Simulation summary

| Compound | Functional | Remark | Result |
|---|---|---|---|
| a-GeAsSeS (atomic ratio Ge:As:Se:S = 6:17:64.7:12.3) | r2SCAN+D3 | a learned potential made the glass | formation energy -0.0258 eV/atom |
| amorphous Sn52Hf20Ga14W14 oxide | r2SCAN+rVV10 | a learned potential made the glass | density 6.877 g/cm³; Young's modulus 114 GPa; mean coordination of the cations 5.69; mean bond length 2.027 Å; formation energy -2.22 eV/atom |
| a-Sn22.8In6.3W4O66.9 | r²SCAN | a learned potential made the glass | static dielectric constant 14.5 |
| a-Ga14.7Sn12In10.9O62.4 | r2SCAN with HSE06's shift | a learned potential made the glass | refractive index at 633 nm 2.025 |
| a-Al21.8Ti15.2O63 | r2SCAN with HSE06's shift | a learned potential made the glass | calculated Tauc gap 4.22 eV; refractive index at 633 nm 2.000 |
| a-La15.7Hf13.3Zr11.3O34.1N25.7 | r2SCAN with HSE06's shift | a learned potential made the glass | calculated Tauc gap 3.06 eV; refractive index at 633 nm 2.406 |
| a-Al30.2Mg7.3Hf3.3O59.2 | r²SCAN | a learned potential made the glass | static dielectric constant 10.3 |
| amorphous Zn52Mg24Sn24 oxide | r²SCAN | a learned potential made the glass | static dielectric constant 13.6 |